Zn2HgSe2Te(11-20) (space group #156), 6.3 Å slab / MS0 / electron affinity 4.05 eV